formula, symmetry, system, theory, remark, result
Mg3ZnO4, P3m1, +1.5% biaxial strain in the (0001) plane, PBE0, -, calculated band-gap energy 4.52 eV
tetragonal Zn2RhTi3, No. 99, -, DFT-PBEsol, -, lattice parameter a 3.117 Å; lattice constant c 9.197 Å; density ρ 7.010 g/cc; average nearest-neighbor distance 2.654 Å
tetragonal ZnRhNiTa, No. 119, -, DFT-HSE06, -, enthalpy of formation -0.50 eV per atom
monoclinic AuAsTe4, No. 12, at 6 gigapascals, DFT-r2SCAN, -, longest Te bond length in the first coordination shell 3.178 Å; relative volume variation -7.389 %
quaternary Heusler AlNiCoMn, -, -, HISS, -, minimum optical phonon frequency ω_min at the Γ point (imaginary modes negative) 223.3 1/cm
hexagonal Zn3STe2, No. 186, -, DFT (LDA), doubtful: the gap is so narrow that the bands may be inverted, hole conductivity effective mass (directional harmonic mean) 0.212 mₑ
orthorhombic AlGaNAs, No. 17, "(010) biaxial strain, ε = -2%", DFT-PBEsol, -, "total energy per atom referenced to zero strain 6.090 meV atom⁻¹; average in-plane normal stress (+ tensile, − compressive) -3.045 GPa"
trigonal Cu3Hg2Ti, No. 164, -, DFT-HSE06, -, minimum optical phonon frequency ω_min at the Γ point (imaginary modes negative) 61.67 1/cm